DFT results

Nb substituted at the Ta position in non-crystalline TaC, arithmetic mean over sites by RPBE on r2SCAN geometries (remark: not checked against measurements; a learned potential made the glass; sites were chosen for an easy hop of the host's atom) => vacancy binding energy, Eb, with a neighbouring Ta vacancy (positive if attractive) -0.03 eV, Em (hop into adjacent Ta vacancy) 1.28 eV, vacancy-hop activation energy relative to Ta self-diffusion (migration barrier difference minus binding energy) -0.08 eV
Ti substituted at the Ta position in non-crystalline Ta₄₀W₃₅Si₂₅, arithmetic mean over sites by PBEsol on r2SCAN geometries (remark: not checked against measurements; a learned potential made the glass; only 2 sites gave a value; sites were chosen for an easy hop of the host's atom) => vacancy binding energy, Eb, with a neighbouring Ta vacancy (positive if attractive) 0.03 eV, Em (hop into adjacent Ta vacancy) 0.65 eV, vacancy-hop activation energy relative to Ta self-diffusion (migration barrier difference minus binding energy) -0.25 eV
Zn substituted at the Ta position in non-crystalline Ru₅₀Ta₅₀, arithmetic mean over sites by r2SCAN (remark: not checked against measurements; a learned potential made the glass; only 2 sites gave a value; sites were chosen for an easy hop of the host's atom) => vacancy binding energy, Eb, with a neighbouring Ta vacancy (positive if attractive) 0.03 eV, Em (hop into adjacent Ta vacancy) 0.24 eV